Simulation summary

With LC-ωPBE-D3(BJ)/SMD//B3LYP-D4, we obtain for the Si(NHSiH₃)(OH)₂-NHSiH₃ + H₃O⁺ acid hydrolysis reaction in water (Si–N cleavage, silicon nitride cluster model) (associative pathway, 3 additional explicit waters, etchant concentration 1 mol/L) (remark: this method missed its lab check) a ΔG of the reactant complex vs. separated reactants (25 °C) of 24.4 kJ mol⁻¹, a ΔG_TS1 relative to the sum of the isolated reactants (Si–O bond making, T = 25 °C) of 43.0 kJ mol⁻¹, a free-energy difference at 25 °C (first intermediate, an adduct, minus separated reactants) of 29.3 kJ mol⁻¹, a ΔG of the second intermediate vs. separated reactants (adduct, 25 °C) of 45.1 kJ mol⁻¹, a Gibbs energy of the third reaction intermediate (adduct) minus the summed Gibbs energies of the individual reactants at 25 °C of -5.1 kJ mol⁻¹ and a Gibbs free energy of the product complex relative to the separated reactants at 25 °C of -24.8 kJ mol⁻¹.
With ωB97M-V/C-PCM//B3LYP-D4, we obtain for the aqueous cleavage of the Zr-N bond of Zr(OH)3-NH2 (a cluster model of the oxidised surface of a nitride of Zr) by H3PO4 (3 further explicit waters, etchant at 1 mol/L, a path on which the metal first binds the new group) (remark: this method missed its lab check; includes the metal's uptake of water; the metal may hold too few waters) a ΔG of the reactant complex vs. separated reactants (25 °C) of -145.5 kJ mol⁻¹, a ΔG_TS1 relative to the sum of the isolated reactants (Zr–O bond making, T = 25 °C) of -110.6 kJ mol⁻¹, a G_rel of the 1st intermediate (intact bond, new metal-bound group other than H2O, T = 25 °C, referenced to separated reactants) of -203.0 kJ mol⁻¹, a relative free energy of TS2 at 25 °C (Zr-O bond formation, separated reactants taken as zero) of -145.2 kJ mol⁻¹, a Gibbs free energy change at 25 °C from the separated reactants to the second intermediate, with the bond intact and a new non-water ligand on the metal center of -196.9 kJ mol⁻¹ and a ΔG(isolated reactants → TS3) at 25 °C with Zr-N bond breaking and H transfer in TS3 of -146.2 kJ mol⁻¹.
Calculations on the aqueous cleavage of the Si-Si bond of SiH2(OH)-SiH2PH2 (a cluster model of phosphorus-doped silicon) by water (3 further explicit waters, in pure water, direct path with no adduct) with DLPNO-CCSD(T)/CBS//B3LYP-D4 plus ωB97M-V/SMD solvation (remark: this method missed its lab check) yield a ΔG of the reactant complex vs. separated reactants (25 °C) of 19.3 kJ mol⁻¹, a free-energy barrier from the infinitely separated reactants to the first TS at 25 °C (Si–O bond formation, Si–Si bond rupture and H transfer) of 114.8 kJ mol⁻¹, a relative Gibbs energy ΔG of the intermediate (bond cleaved, incoming group bound to the central atom, 25 °C, separated reactants as zero) of 91.7 kJ mol⁻¹, a G(TS2) − G(separated reactants) for H transfer at 25 °C of 95.0 kJ mol⁻¹ and a Gibbs free energy of the product complex relative to the separated reactants at 25 °C of -82.2 kJ mol⁻¹.
Calculations on the aqueous reaction Si(NHSiH₃)(NH₂)₂-NH₂ + F⁻ (Si–N cleavage, SiN_x cluster model) (associative pathway, 3 additional explicit waters, etchant concentration 1 mol/L) with ωB97M-V/C-PCM//B3LYP-D4 (remark: this method missed its lab check) yield a ΔG of the reactant complex vs. separated reactants (25 °C) of 31.5 kJ mol⁻¹, a ΔG_TS1 relative to the sum of the isolated reactants (Si–F bond making, T = 25 °C) of 71.8 kJ mol⁻¹, a free-energy difference at 25 °C (first intermediate, an adduct, minus separated reactants) of 46.2 kJ mol⁻¹, a G(TS2) − G(separated reactants) for H transfer at 25 °C of 55.3 kJ mol⁻¹, a ΔG of the second intermediate vs. separated reactants (adduct, 25 °C) of 39.2 kJ mol⁻¹ and a G_rel of the 3rd TS (Si-N bond-breaking step, T = 25 °C, zero at isolated reactants) of 60.9 kJ mol⁻¹.